Computed values

DFT-PBEsol gives a Pd dopant on a Sc site in cubic scandium trialuminide (#221) (remark: not checked against measurements) a formation energy above that of the most favorable Pd site, at the Al-rich extreme where the formation energy of a native defect falls to zero of 0.00 eV, a formation energy above that of the most favorable Pd site, at the Sc-rich extreme where the formation energy of a native defect falls to zero of 3.25 eV and a defect formation energy relative to the lowest-energy Pd site, with chemical potentials halfway between their extremes of 1.56 eV.
RPBE predicts that Pd on Al's site in CuAl2 (I4/mcm) (remark: not checked against measurements) has a formation energy above that of the most favorable Pd site, at the Cu-rich extreme where the formation energy of a native defect falls to zero of 0.07 eV, a formation energy above that of the most favorable Pd site, at the Al-rich extreme where the formation energy of a native defect falls to zero of 1.21 eV and a defect formation energy relative to the lowest-energy Pd site, with chemical potentials halfway between their extremes of 0.64 eV.
RPBE predicts that a Pd dopant on a Si site in cubic cobalt disilicide (#225) (remark: not checked against measurements) has a formation energy above that of the most favorable Pd site, at the Co-rich extreme where the formation energy of a native defect falls to zero of 0.89 eV, a formation energy above that of the most favorable Pd site, at the Si-rich extreme where the formation energy of a native defect falls to zero of 2.24 eV and a defect formation energy relative to the lowest-energy Pd site, with chemical potentials halfway between their extremes of 1.56 eV.
DFT-PBEsol predicts that a Pd dopant on a Co site in cubic cobalt monosilicide (#198) (remark: not checked against measurements) has a formation energy above that of the most favorable Pd site, at the Co-rich extreme where the formation energy of a native defect falls to zero of 0.59 eV, a formation energy above that of the most favorable Pd site, at the Si-rich extreme where the formation energy of a native defect falls to zero of 0.00 eV and a defect formation energy relative to the lowest-energy Pd site, with chemical potentials halfway between their extremes of 0.00 eV.